First-principles data

Task: estimate the DFT-LDA result for NiPtSi [F4̄3m, No. 216].
Answer: formation energy -0.22 eV atom⁻¹

Task: estimate the r2SCAN+D3(BJ) result for ordered CdI₁.₅Cl₀.₅ [R3̄m, No. 166].
Answer: electron effective mass m* 0.44 m_0

Task: estimate the WC result for HfZr4N5 [R-3m] (+3% uniaxial strain along [0001]).
Answer: density of states N(E) averaged over approximately EF ± 0.2 eV 0.339 states/eV per atom

Q: What does r2SCAN meta-GGA give for AgKO [I4/mmm, No. 139]?
A: The lattice constant a is 9.843 angstrom, the c-axis length is 5.450 angstrom, the mass density is 4.100 g/cm^3 and the average distance from each atom to its closest neighbor is 2.261 angstrom.
As measured, it has a = 9.925, c = 5.458 Å. As measured, AgKO (tetragonal, I-4) has a density of 4.01 g/cm³ (directly measured density).

Task: estimate the PBE0@PBE result for AgRb₂PO₄ [P2₁/m, No. 11] (at 3 GPa).
Answer: calculated minimum vertical band gap 4.998 eV

Q: What does WC give for A15 Ta₃Ge?
A: The density of states N(E) averaged over approximately EF ± 0.2 eV is 1.093 states/eV per atom.

Task: estimate the rev-vdW-DF2 result for YCd3 [Fm-3m].
Answer: elastic tensor component C44 35.57 GPa, νH 0.333, longitudinal wave speed cL in a polycrystal 3.399 km/s, shear sound speed (polycrystalline) 1.701 km/s and Debye characteristic temperature from elastic data 200.1 K

Q: What does GGA-PBEsol give for Re₂WTaP₄ [Amm2, No. 38]?
A: The formation energy is -0.47 eV atom⁻¹.

Q: What does GGA-PBEsol give for wurtzite ZnSe?
A: The calculated minimum vertical band gap is 1.268 eV.
Experimentally, ZnSe (P63mc) has a band gap of 2.8 eV (wurtzite).

Q: What does GLLB-SC give for Li₆TeO₆ [R3̄, No. 148] (+1.2% biaxial strain in the (0001) plane)?
A: The electron effective mass m* is 0.90 m_0.

Task: estimate the DFT-LDA result for Ru₃VZr₂Si₃ [Amm2, No. 38] (remark: doubtful).
Answer: mean atomic volume 14.6 A^3/atom

Task: estimate the MACE-MPA-0 (machine-learned potential) result for ZnBe₅Hg₃Cd₃S₁₂ [P31m, No. 157] (-1.5% biaxial strain in the (0001) plane).
Answer: energy relative to the unstrained structure 2.780 meV per atom and average in-plane stress (tensile positive) -1.478 GPa